DFT results

Compound, Symmetry, Functional, Remark, Result
GeSSe, P3m1, PBE+D3(BJ), doubtful, second-order elastic constant C11 121.4 GPa
Sc2O3, R-3m, PET-OMAD-S (machine-learned potential), doubtful: the cell is unstable against strain in DFT, second-order elastic constant C11 71.17 GPa; second-order elastic constant C12 17.42 GPa; second-order elastic constant C13 -6.27 GPa; second-order elastic constant C33 24.63 GPa; second-order elastic constant C44 -20.77 GPa
ordered SrZr0.5Ti0.5S3, "P-3m1, #164", SevenNet-0 (machine-learned potential), -, second-order elastic constant C11 67.61 GPa; second-order elastic constant C12 35.26 GPa; second-order elastic constant C13 19.06 GPa; second-order elastic constant C33 80.60 GPa; second-order elastic constant C44 -20.51 GPa
zinc blende lead telluride, "F-43m, #216", SevenNet-l3i5 (machine-learned potential), doubtful: the cell is unstable against strain in DFT, second-order elastic constant C11 24.55 GPa; second-order elastic constant C12 22.74 GPa; second-order elastic constant C44 -3.95 GPa
ZrSiC2, P3m1, DFT (PBEsol), doubtful: the cell is unstable against strain in DFT, second-order elastic constant C11 277.9 GPa; second-order elastic constant C12 102.0 GPa; second-order elastic constant C13 105.2 GPa; second-order elastic constant C33 331.9 GPa; second-order elastic constant C44 -31.73 GPa
Mg2SbBr, "R-3m, #166", MACE-MPA-0 (machine-learned potential), -, second-order elastic constant C11 52.77 GPa; second-order elastic constant C12 35.09 GPa; second-order elastic constant C13 20.83 GPa; second-order elastic constant C33 59.61 GPa; second-order elastic constant C44 6.32 GPa
SnO2, P42/nmc, PET-OMat-S+D3(BJ) (machine-learned potential), doubtful: the cell is unstable against strain in DFT, second-order elastic constant C11 247.2 GPa; second-order elastic constant C12 238.0 GPa; second-order elastic constant C13 71.31 GPa; second-order elastic constant C33 182.7 GPa; second-order elastic constant C44 -16.10 GPa
Ti, Im-3m, r2SCAN meta-GGA, doubtful: the cell is unstable against strain in DFT, second-order elastic constant C11 87.09 GPa; second-order elastic constant C12 125.6 GPa; second-order elastic constant C44 43.58 GPa